First-principles data

ωB97M-V//r²SCAN+rVV10 run on ZnF2(110) with an extra ZnF2 formula unit, reaction ZnBr2* → ZnBr2(g) at the added Zn atom (originally bonded to 5 F), 1.65 nm^2 surface supercell (remark: not checked against measurements) finished: energy change on desorption of the etch product = 1.74 eV
HSE06-D3(BJ)//r²SCAN+rVV10 run on YF3(010) with an extra YF3 formula unit, reaction YCl2* + F* → YFCl2(g) at the added Y atom (originally bonded to 6 F), 1.66 nm^2 surface supercell (remark: not checked against measurements) finished: energy change on desorption of the etch product = 3.08 eV
ωB97M-V//r²SCAN+rVV10 run on fluorinated (-111) facet of m-ZrO2 carrying 18.0 F per square nanometre, reaction Zr(NMe2)2* + 2 F* → Zr vacancy + ZrF2(NMe2)2(g) at a top Zr atom (originally bonded to 6 F; already out on the surface, 6.4 Å from its lattice site), for a reconstructed variant of the surface, lateral cell area 1.33 nm² (remark: not checked against measurements; includes a rearrangement of the surface; the surface has many rebuilt forms, and lower ones may exist; the surface is metastable, as it has a lower form) finished: energy change on desorption of the etch product = 3.23 eV
HSE06-D3(BJ)//r²SCAN+rVV10 run on α-AlF3(01-12), five-coordinated site, reaction Al(tfac)2* + F* → Al vacancy + AlF(tfac)2(g) (tfac = trifluoroacetylacetonate) at a top Al atom (originally bonded to 5 F), 1.92 nm^2 surface supercell (remark: not checked against measurements; a state may be metastable) finished: energy change on desorption of the etch product = 4.54 eV
rev-vdW-DF2//r²SCAN+rVV10 run on β-ZrF4(-111), reaction ZrH2* + 2 F* → Zr vacancy + ZrH2F2(g) at a top Zr atom (originally bonded to 6 F), 1.80 nm² cell (remark: not checked against measurements) finished: energy change on desorption of the etch product = 2.37 eV
r²SCAN+rVV10 run on MnCl2(10-14) facet, reaction Mn(C2H5)* + Cl* → Mn vacancy + MnCl(C2H5)(g) at a top Mn atom (originally bonded to 5 Cl), 1.58 nm^2 surface supercell (remark: not checked against measurements) finished: energy change on desorption of the etch product = 2.28 eV
RPBE//r²SCAN+rVV10 run on FeF3(01-12) slab at its fivefold-coordinated site, reaction Fe* + 3 F* → Fe vacancy + FeF3(g) at a top Fe atom (originally bonded to 5 F), 1.33 nm^2 surface supercell (remark: not checked against measurements) finished: energy change on desorption of the etch product = 2.60 eV
ωB97M-V//r²SCAN+rVV10 run on LaCl3(10-10) facet, reaction LaH* + 2 Cl* → La vacancy + LaHCl2(g) at a top La atom (originally bonded to 8 Cl), 1.96 nm^2 surface supercell (remark: not checked against measurements) finished: energy change on desorption of the etch product = 5.51 eV
HSE06-D3(BJ)//r²SCAN+rVV10 run on fluorinated rutile SnO2(110), with 9.3 F per nm², reaction Sn(PMe3)* + 4 F* → Sn vacancy + SnF4(PMe3)(g) at a top Sn atom (originally bonded to 5 O and 1 F), 1.29 nm² cell (remark: not checked against measurements; a state may be metastable; sensitive to the slab's thickness) finished: energy change on desorption of the etch product = 4.71 eV
ωB97M-V//r²SCAN+rVV10 run on GaF3(01-12) slab at its fivefold-coordinated site, reaction Ga(THF)* + 3 F* → Ga vacancy + GaF3(THF)(g) at a top Ga atom (originally bonded to 5 F), 2.01 nm^2 surface supercell (remark: not checked against measurements) finished: energy change on desorption of the etch product = 5.03 eV
ωB97M-V//r²SCAN+rVV10 run on ScF3(100) slab at its fivefold-coordinated site, reaction Sc(NMe2)3* → Sc vacancy + Sc(NMe2)3(g) at a top Sc atom (originally bonded to 5 F), 1.62 nm^2 surface supercell (remark: not checked against measurements; a state may be metastable; includes a rearrangement of the surface; the vacancy's form may be peculiar to r2SCAN+rVV10) finished: energy change on desorption of the etch product = 5.32 eV
RPBE//r²SCAN+rVV10 run on SrF2(111) facet, reaction Sr(OiPr)2* → Sr vacancy + Sr(OiPr)2(g) at a top Sr atom (originally bonded to 7 F), 1.29 nm^2 surface supercell (remark: not checked against measurements) finished: energy change on desorption of the etch product = 4.20 eV
HSE06-D3(BJ)//r²SCAN+rVV10 run on CdF2(111) facet, reaction CdI* + F* → Cd vacancy + CdFI(g) at a top Cd atom (originally bonded to 7 F), 1.50 nm^2 surface supercell (remark: not checked against measurements) finished: energy change on desorption of the etch product = 4.29 eV